DFT results

At the PBEsol+DMFT level, the (100) surface of AgPdF₄ [C2/m] (7.1 Å thick film) shows a largest long-lived d-shell local moment in the paramagnetic state of 1.603 μ_B and a largest unscreened (instantaneous) d-shell local moment of 1.727 μ_B.
At the PBEsol+DMFT level, D03 Fe₃Ge shows a largest long-lived d-shell local moment in the paramagnetic state of 2.347 μ_B and a largest unscreened (instantaneous) d-shell local moment of 2.605 μ_B.
According to PBEsol+DMFT, a Ca(Mg) center in MnIn₃Mg₂S₈ [R3̄m] (on 1 of 4 sublattice sites) has a largest long-lived d-shell local moment in the paramagnetic state of 4.542 μ_B and a largest unscreened (instantaneous) d-shell local moment of 4.582 μ_B.
At the PBEsol+DMFT level, a Si(Ga) center (site 1 of 2) in Ga₂Ir₂Fe₂TiHf [P4̄m2] (on 1 of 8 sublattice sites) shows a largest long-lived d-shell local moment in the paramagnetic state of 0.353 μ_B and a largest unscreened (instantaneous) d-shell local moment of 1.713 μ_B.
According to PBEsol+DMFT, a Rh(V) center in B-vanadium pentoxide [C2/c] (on 1 of 8 sublattice sites) has a largest long-lived d-shell local moment in the paramagnetic state of 0.940 μ_B and a largest unscreened (instantaneous) d-shell local moment of 1.624 μ_B.
According to PBEsol+DMFT, Ir₄MnCa₂P₃ [P4̄m2] (remark: not the ground state) has a largest long-lived d-shell local moment in the paramagnetic state of 3.344 μ_B and a largest unscreened (instantaneous) d-shell local moment of 3.540 μ_B.
According to PBEsol+DMFT, Au₂Pd₆V [C2/m] has a largest long-lived d-shell local moment in the paramagnetic state of 1.398 μ_B, a largest unscreened (instantaneous) d-shell local moment of 2.281 μ_B and a ratio of the quasiparticle effective mass to the band mass of 1.776.
According to PBEsol+DMFT, the (101̄0) surface of SnNiLa₃ [P6₃/mmc] (6.4 Å thick film) has a largest long-lived d-shell local moment in the paramagnetic state of 0.054 μ_B, a largest unscreened (instantaneous) d-shell local moment of 1.038 μ_B and a ratio of the quasiparticle effective mass to the band mass of 1.033.
According to PBEsol+DMFT, CrMn₂GeS₆ [R3] has a largest long-lived d-shell local moment in the paramagnetic state of 3.807 μ_B and a largest unscreened (instantaneous) d-shell local moment of 3.954 μ_B.
At the PBEsol+DMFT level, the (100) surface of diiron boride [I4/mcm] (10.0 Å thick film) shows a largest long-lived d-shell local moment in the paramagnetic state of 2.302 μ_B and a largest unscreened (instantaneous) d-shell local moment of 2.611 μ_B.
At the PBEsol+DMFT level, tetragonal ruthenium sesquisilicide [P4̄c2] shows a largest long-lived d-shell local moment in the paramagnetic state of 0.000 μ_B and a largest unscreened (instantaneous) d-shell local moment of 1.419 μ_B.
According to PBEsol+DMFT, a sheet of SnMnS₄ [P2/m] (1 layer thick) has a largest long-lived d-shell local moment in the paramagnetic state of 3.146 μ_B and a largest unscreened (instantaneous) d-shell local moment of 3.380 μ_B.
At the PBEsol+DMFT level, a Li(Mg) center in VMgI₄ [R3̄m] (on 1 of 4 sublattice sites) shows a largest long-lived d-shell local moment in the paramagnetic state of 3.065 μ_B and a largest unscreened (instantaneous) d-shell local moment of 3.175 μ_B.
According to PBEsol+DMFT, the (100) surface of LaPtPdGa2 [P4/nmm] (4.3 Å film) has a largest long-lived d-shell local moment in the paramagnetic state of 0.021 μ_B, a largest unscreened (instantaneous) d-shell local moment of 0.733 μ_B and a ratio of the quasiparticle effective mass to the band mass of 1.003.
According to PBEsol+DMFT, a Ti(Fe) center in epsilon-iron monosilicide [P2₁3] (on 1 of 16 sublattice sites) has a largest long-lived d-shell local moment in the paramagnetic state of 0.355 μ_B and a largest unscreened (instantaneous) d-shell local moment of 1.614 μ_B.
At the PBEsol+DMFT level, Ba2RuH6 [Fm-3m] shows a largest long-lived d-shell local moment in the paramagnetic state of 0.020 μ_B and a largest unscreened (instantaneous) d-shell local moment of 1.179 μ_B.